Calculated properties

Task: estimate the MS1 result for FrK2TaO4 in I-42m.
Answer: calculated E_gap 4.02 eV

Task: estimate the PBEsol result for CaAg5 in F-43m.
Answer: E_f -0.16 eV per atom

Task: estimate the r2SCAN result for Cs2SnCl2Br2 in I4/mmm.
Answer: calculated E_gap 1.76 eV

Q: What does r2SCAN give for MgCdSSe in Pmm2 (biaxially strained by +0.8% in the (010) plane)?
A: The strain energy is 0.792 meV per atom and the ⟨σ∥⟩ (tension positive) is 0.693 GPa.

Task: estimate the SOGGA result for SnGe5 in P-4m2.
Answer: E_f 0.03 eV per atom

Task: estimate the r2SCAN result for Rb2PdAsP in P21/m (remark: doubtful).
Answer: static dielectric constant ε0 11.0

Q: What does HISS give for BaSrAg4 in Immm?
A: The V/N is 29.4 Å³/atom.

Task: estimate the LDA result for CaMgAg4 in F-43m.
Answer: E_f -0.25 eV per atom